Simulation summary

hexagonal aluminum phosphide (AlP) (P$\bar{6}$m2, no. 187) was studied in DFT (r2SCAN), where its K$_0$ equals 96 GPa. As measured, AlP (F-43m) has a bulk modulus of 95 GPa.
rhombohedral Zr$_3$Ge$_3$N$_8$ (R3, no. 146) (-1% equibiaxial strain in (0001)) was studied in PET-MAD-S 1.6 (machine-learned potential), where its strain energy equals 2.067 meV/atom and its mean biaxial stress (tension positive) equals -2.851 GPa.
Within LAK, HgCu2 (P-3m1) (remark: doubtful) is found to have a ⟨v$_F$⟩ of 10.31 10⁵ m/s.
monoclinic CaLaLi$_4$Ge$_4$ (C2/m, no. 12) was studied in DFT (PBE), where its DOS within ~0.2 eV of E$_F$ equals 0.308 states/eV per atom.